Ni8CuRhAl10 in I4/mmm, #139 / MACE-MPA-0 (machine-learned potential) / K0 171 GPa
Hf6In2N in P-3m1, #164 / DFT (PBEsol) / K0 128 GPa
Ta2RuCoSi2 in R-3m, #166 / DFT (PBEsol) / K0 199 GPa
LaTlI in P-3m1, #164 / SevenNet-0+D3(BJ) (machine-learned potential) / K0 24 GPa
Y2CSe in R-3m, #166 / DFT (r2SCAN) / K0 103 GPa
VMo4 in C2/m, #12 / MACE-MPA-0 (machine-learned potential) / K0 296 GPa
WRh2 in I41/amd / PET-MAD-S 1.6 (machine-learned potential) / K0 261 GPa
YHI2 in R3m, #160 / r2SCAN+D3(BJ) / K0 26 GPa
ordered Cs0.75K0.25Au in Im-3m, #229 / DFT (PBEsol) / K0 16 GPa
Mo8Rh4Al3Ni in I4/mmm, #139 / PET-OMat-S (machine-learned potential) / K0 214 GPa
Zr6AlAs2 in P-62m / DFT (r2SCAN) / K0 124 GPa
Sr3CaIr2Rh6 in R3m, #160 / PET-OMAD-S (machine-learned potential) / K0 132 GPa